A zinc interstitial defect (Zn_{i}) in wurtzite beryllium oxide (Δμi = 0 for all elements, relative to the elemental phases) was studied in HSE06 hybrid DFT (remark: a lower state may be missing; the guest may have taken a host atom's site; not checked against measurements), where its ΔHf (EF = E_VBM + Eg/2) equals 8.63 eV, its favored charge state for the Fermi level at the gap center equals 2 e, its formation energy (charge +2, Fermi level at VBM) equals -0.94 eV, its formation energy (charge +1, Fermi level at VBM) equals 4.71 eV and its formation energy (charge 0, Fermi level at VBM) equals 10.84 eV.
Within rev-vdW-DF2 with HSE06 band edges, a titanium interstitial defect (Ti_{i}) in tungsten trioxide (P21/c) (Δμi = 0 for all elements, relative to the elemental phases) (remark: a lower state may be missing; not checked against measurements) is found to have a ΔHf (EF = E_VBM + Eg/2) of -8.77 eV and a favored charge state for the Fermi level at the gap center of 4 e.
Within r2SCAN with HSE06 band edges, antimony replacing aluminum (Sb_{Al}) in B3 aluminum arsenide (Δμi = 0 for all elements, relative to the elemental phases) (remark: not checked against measurements) is found to have a ΔHf (EF = E_VBM + Eg/2) of 2.71 eV and a favored charge state for the Fermi level at the gap center of 1 e.
Within rev-vdW-DF2 with HSE06 band edges, molybdenum replacing boron (Mo_{B}) in hexagonal boron nitride (Δμi = 0 for all elements, relative to the elemental phases) (remark: not converged with the cell's size; not checked against measurements) is found to have a ΔHf (EF = E_VBM + Eg/2) of 7.13 eV and a favored charge state for the Fermi level at the gap center of 1 e.
Within r2SCAN with HSE06 band edges, boron replacing gallium (B_{Ga}) in zinc-blende gallium arsenide (F-43m) (Δμi = 0 for all elements, relative to the elemental phases) (remark: not checked against measurements) is found to have a ΔHf (EF = E_VBM + Eg/2) of 1.73 eV and a favored charge state for the Fermi level at the gap center of 0.00 e.
Within rev-vdW-DF2 with HSE06 band edges, chromium replacing gallium (Cr_{Ga}) in wurtzite gallium nitride (Δμi = 0 for all elements, relative to the elemental phases) (remark: not checked against measurements) is found to have a ΔHf (EF = E_VBM + Eg/2) of 0.69 eV and a favored charge state for the Fermi level at the gap center of 1 e.
Ba on Zr's site in ZrO2 (P42/nmc) (with the pure elements as reservoirs) was studied in r2SCAN with HSE06 band edges (remark: not checked against measurements), where its ΔHf (EF = E_VBM + Eg/2) equals 5.82 eV and its favored charge state for the Fermi level at the gap center equals -2 e.
Within HSE06 hybrid DFT, hafnium replacing scandium (Hf_{Sc}) in ordered Sc0.125Al0.875N (Cm) (ordered alloy, chemical potentials referenced to the elemental phases) (remark: a hybrid suits this metal reservoir poorly; not checked against measurements) is found to have a ΔHf (EF = E_VBM + Eg/2) of 0.32 eV, a favored charge state for the Fermi level at the gap center of 1 e, a formation energy (charge +1, Fermi level at VBM) of -2.36 eV and a formation energy (charge 0, Fermi level at VBM) of 2.54 eV.
Silicon replacing zirconium (Si_{Zr}) in ordered Hf0.5Zr0.5O2 (P21) (ordered alloy, chemical potentials referenced to the elemental phases) was studied in HSE06 hybrid DFT (remark: a hybrid suits this metal reservoir poorly; not checked against measurements), where its ΔHf (EF = E_VBM + Eg/2) equals 4.57 eV, its favored charge state for the Fermi level at the gap center equals 0.00 e, its formation energy (charge 0, Fermi level at VBM) equals 4.57 eV, its formation energy (charge -1, Fermi level at VBM) equals 9.51 eV and its formation energy (charge -2, Fermi level at VBM) equals 14.47 eV.
Within rev-vdW-DF2 with HSE06 band edges, Hf on In's site in InAl7N8 (Cm) (an ordered alloy, with the pure elements as reservoirs) (remark: not checked against measurements) is found to have a ΔHf (EF = E_VBM + Eg/2) of -3.42 eV and a favored charge state for the Fermi level at the gap center of 1 e.
Within rev-vdW-DF2 with HSE06 band edges, a ruthenium interstitial defect (Ru_{i}) in m-hafnium oxide (Δμi = 0 for all elements, relative to the elemental phases) (remark: a lower state may be missing; not checked against measurements) is found to have a ΔHf (EF = E_VBM + Eg/2) of 4.47 eV and a favored charge state for the Fermi level at the gap center of 1 e.
Within r2SCAN with HSE06 band edges, a fluorine interstitial defect (F_{i}) in wurtzite indium nitride (Δμi = 0 for all elements, relative to the elemental phases) (remark: an unsure finite-size correction; a lower state may be missing; not checked against measurements) is found to have a ΔHf (EF = E_VBM + Eg/2) of -0.86 eV and a favored charge state for the Fermi level at the gap center of -1 e.
Within rev-vdW-DF2 with HSE06 band edges, Zn on Al's site in zinc-blende AlP (F-43m) (with the pure elements as reservoirs) (remark: not checked against measurements) is found to have a ΔHf (EF = E_VBM + Eg/2) of 1.26 eV and a favored charge state for the Fermi level at the gap center of -1 e.
Within HSE06 hybrid DFT, chromium replacing lithium (Cr_{Li}) in ferroelectric lithium niobate (R3c) (Δμi = 0 for all elements, relative to the elemental phases) (remark: a hybrid suits this metal reservoir poorly; not checked against measurements) is found to have a ΔHf (EF = E_VBM + Eg/2) of -1.56 eV, a favored charge state for the Fermi level at the gap center of 2 e, a formation energy (charge +4, Fermi level at VBM) of -9.30 eV, a formation energy (charge +3, Fermi level at VBM) of -8.25 eV, a formation energy (charge +2, Fermi level at VBM) of -6.79 eV and a formation energy (charge +1, Fermi level at VBM) of -2.39 eV.
Within r2SCAN with HSE06 band edges, hydrogen replacing oxygen (H_{O}) in indium gallium zinc oxide (R3m) (Wyckoff site 3a, neighbours Ga: 1, Zn: 3, mean distance 1.98 Å, each chemical potential equal to the energy per atom of the pure element) (remark: not checked against measurements) is found to have a ΔHf (EF = E_VBM + Eg/2) of 2.31 eV and a favored charge state for the Fermi level at the gap center of 1 e.
Within r2SCAN with HSE06 band edges, tin replacing yttrium (Sn_{Y}) in YAG (YAG) (Ia-3d) (Δμi = 0 for all elements, relative to the elemental phases) (remark: not checked against measurements) is found to have a ΔHf (EF = E_VBM + Eg/2) of 6.70 eV and a favored charge state for the Fermi level at the gap center of 1 e.
An oxygen interstitial defect (O_{i}) in 3C-silicon carbide (Δμi = 0 for all elements, relative to the elemental phases) was studied in r2SCAN with HSE06 band edges (remark: a lower state may be missing; not checked against measurements), where its ΔHf (EF = E_VBM + Eg/2) equals 1.28 eV and its favored charge state for the Fermi level at the gap center equals 0.00 e.
A boron interstitial defect (B_{i}) in 2H-molybdenum disulfide (P63/mmc) (under the most favourable growth conditions for the dopant, Δμ_B = -0.2 eV relative to the elemental phase) was studied in r2SCAN+rVV10 with HSE06 band edges (remark: a lower state may be missing; not checked against measurements), where its ΔHf (EF = E_VBM + Eg/2) equals 3.60 eV.
Interstitial Na in diamond-cubic Ge (Fd-3m) (with the pure elements as reservoirs) was studied in HSE06 hybrid DFT (remark: an unsure finite-size correction; a lower state may be missing; not checked against measurements), where its ΔHf (EF = E_VBM + Eg/2) equals 1.20 eV, its favored charge state for the Fermi level at the gap center equals 1 e and its formation energy (charge +1, Fermi level at VBM) equals 0.82 eV.
Silicon replacing gallium (Si_{Ga}) in monoclinic gallium oxide (Wyckoff letter i, multiplicity 4, first shell of 4 O, mean neighbour distance 1.85 Å, atoms exchanged with the pure elements) was studied in rev-vdW-DF2 with HSE06 band edges (remark: not checked against measurements), where its ΔHf (EF = E_VBM + Eg/2) equals -3.23 eV and its favored charge state for the Fermi level at the gap center equals 1 e.
Gallium replacing arsenic (Ga_{As}) in α-arsenic triselenide (occupying the 4e lattice site, which has 3 selenium nearest neighbours at 2.42 Å on average, with atoms exchanged with the pure elemental phases) was studied in rev-vdW-DF2 with HSE06 band edges (remark: not checked against measurements), where its ΔHf (EF = E_VBM + Eg/2) equals -0.48 eV and its favored charge state for the Fermi level at the gap center equals 0.00 e.
Si on Ti's site in cubic SrTiO3 (Pm-3m) (with the pure elements as reservoirs) was studied in rev-vdW-DF2 with HSE06 band edges (remark: not checked against measurements), where its ΔHf (EF = E_VBM + Eg/2) equals 1.81 eV and its favored charge state for the Fermi level at the gap center equals 0.00 e.
Within r2SCAN with HSE06 band edges, W on Ge's site in alpha-quartz GeO2 (P3121) (with the pure elements as reservoirs) (remark: not checked against measurements) is found to have a ΔHf (EF = E_VBM + Eg/2) of -1.16 eV and a favored charge state for the Fermi level at the gap center of 2 e.
A carbon interstitial defect (C_{i}) in hexagonal lanthanum oxide (Δμi = 0 for all elements, relative to the elemental phases) was studied in r2SCAN with HSE06 band edges (remark: a lower state may be missing; not checked against measurements), where its ΔHf (EF = E_VBM + Eg/2) equals 3.56 eV and its favored charge state for the Fermi level at the gap center equals 4 e.